First-principles data

ZrOSe in P213 / r2SCAN / lattice thermal conductivity along a at 300 K by the Boltzmann equation in r2SCAN 8.09 W/(m K) / lattice thermal conductivity along b at 300 K by the Boltzmann equation in r2SCAN 8.09 W/(m K) / lattice thermal conductivity along c at 300 K by the Boltzmann equation in r2SCAN 8.09 W/(m K) / free path beyond which half of the heat is carried at 300 K by the Boltzmann equation in r2SCAN 49.0 nm / mean lattice thermal conductivity with one isotope of each element at 300 K by the Boltzmann equation in r2SCAN 8.37 W/(m K) / share of the heat-carrying phonons' scattering that is by four-phonon collisions at 300 K by the Boltzmann equation in r2SCAN 3.0 %
alpha-lanthanum metaborate / r2SCANh (remark: without LO-TO splitting) / highest zone-center phonon 1435 cm⁻¹
ottemannite Sn2S3 in Pnma / Boltzmann equation in r2SCAN+rVV10 / share of the lattice thermal conductivity that is tunnelling between modes at 300 K by the Boltzmann equation in r2SCAN 7.77 % / ratio of the best direction's lattice thermal conductivity to the worst's at 300 K by the Boltzmann equation in r2SCAN 5.83 / lattice thermal conductivity in its worst direction at 300 K by the Boltzmann equation in r2SCAN 0.77 W/(m K) / mean width of the phonons, as a share of their frequency, at 300 K by the Boltzmann equation in r2SCAN 2.36 % / mean lattice thermal conductivity at 300 K by the Boltzmann equation in r2SCAN 2.09 W/(m K)
CaO in Pm-3m / r2SCAN / formation energy -2.74 eV per atom; vs expt.: CaO (cubic, Fm-3m): formation enthalpy = -151.9 kcal/mol